Simulation summary

According to DFT-r2SCAN, oxygen vacancy near the interface of silicon (111) with SiO2 (0.6 Å deep in the a-SiO2 layer measured from interface 1, bonded to 2 Si) (remark: one site in one model; one charge is only metastable; the same calculation in HSE06 missed its lab check) has an ε(+1/0) − E_VBM, Si of -1.15 eV.
At the DFT-r2SCAN level, an O vacancy with added H near the interface of HfO2/SiO2 on Si(001) (model 2) (d = 0.0 Å into Si, interface 1: upper Si(001)/SiO2) (remark: one site in one model; the same calculation in HSE06 missed its lab check) shows an ε(+1/-1) − E_VBM, Si of 0.60 eV.